Simulation summary

Within r²SCAN + spin-orbit coupling, ZrFeAs2 in P4/nmm is found to have an orbital moments (spins along c, Zr) of -0.007 μB, an orbital moments (spins along c, Fe) of 0.065 μB, an orbital moments (spins along a, Zr) of -0.008 μB and an orbital moments (spins along a, Fe) of 0.073 μB. intermetallic CrCo4Ga3 in P4/mmm, #123 was studied in r²SCAN + spin-orbit coupling, where its orbital moments (spins along c, Cr) equals -0.006 μB and its orbital moments (spins along a, Cr) equals 0.000 μB. intermetallic LaFeCo2 in R-3m, #166 was studied in r²SCAN + spin-orbit coupling, where its orbital moments (spins along a, Fe) equals 0.047 μB. intermetallic Fe6Rh5Pd in Immm, #71 was studied in r²SCAN + spin-orbit coupling, where its orbital moments (spins along c, Pd) equals 0.030 μB and its orbital moments (spins along b, Pd) equals 0.027 μB. vanadium chromium phosphide (VCrP2) in P-3m1, #164 was studied in r²SCAN + spin-orbit coupling, where its orbital moments (spins along [1 2 −3], Cr) equals -0.012 μB and its orbital moments (spins along a, Cr) equals -0.010 μB. Within r²SCAN + spin-orbit coupling, cobalt palladium phosphide (CoPd5P) in P4/mmm, #123 is found to have an orbital moments (spins along c, P) of 0.000 μB and an orbital moments (spins along a, P) of 0.002 μB. Within r²SCAN + spin-orbit coupling, intermetallic MgNi2Pt9 in P4/mmm, #123 is found to have an orbital moments (spins along c, Ni) of 0.024 μB and an orbital moments (spins along a, Ni) of 0.027 μB. Within r²SCAN + spin-orbit coupling, intermetallic Fe5Co in P2/m, #10 is found to have an orbital moments (spins along [1 0 0.02], Co) of 0.070 μB. Within r²SCAN + spin-orbit coupling, YHfCo2Zn in Imm2 is found to have an orbital moments (spins along c, Hf) of -0.005 μB. Within r²SCAN + spin-orbit coupling, intermetallic Ti4Co3Rh in R-3m, #166 is found to have an orbital moments (spins along c, Rh) of 0.013 μB and an orbital moments (spins along a, Rh) of 0.013 μB. intermetallic CrPd8Pt2 in C2/m, #12 was studied in r²SCAN + spin-orbit coupling, where its orbital moments (spins along [−0.18 0 1], Cr) equals 0.035 μB, its orbital moments (spins along [−0.18 0 1], Pt) equals 0.132 μB, its orbital moments (spins along b, Cr) equals 0.035 μB and its orbital moments (spins along b, Pt) equals 0.123 μB. lithium manganese bromide (LiMnBr3) in P21/m, #11 was studied in r²SCAN + spin-orbit coupling, where its orbital moments (spins along [−0.55 −0.33 1], Mn) equals 0.014 μB and its orbital moments (spins along [−0.19 1 0], Mn) equals 0.013 μB. VFe14Al in Cmmm was studied in r²SCAN + spin-orbit coupling, where its orbital moments (spins along c, Al) equals -0.002 μB and its orbital moments (spins along a, Al) equals -0.003 μB. MnNi3 in C2/m was studied in r²SCAN + spin-orbit coupling, where its orbital moments (spins along [1 0 −0.53], Mn) equals 0.013 μB and its orbital moments (spins along b, Mn) equals 0.018 μB. AtMnO2Sb in P21/m, #11 was studied in r²SCAN + spin-orbit coupling, where its orbital moments (spins along [4 1 −1], Mn) equals 0.033 μB, its orbital moments (spins along [4 1 −1], At) equals 0.008 μB, its orbital moments (spins along [−0.07 1 0.04], Mn) equals 0.031 μB and its orbital moments (spins along [−0.07 1 0.04], At) equals 0.010 μB. Within r²SCAN + spin-orbit coupling, radium actinium osmium oxide (Ra2AcOsO6) in Fm-3m, #225 is found to have an orbital moments (spins along c, Os) of -0.086 μB, an orbital moments (spins along c, O) of 0.008 μB, an orbital moments (spins along [110], Os) of -0.086 μB and an orbital moments (spins along [110], O) of 0.008 μB.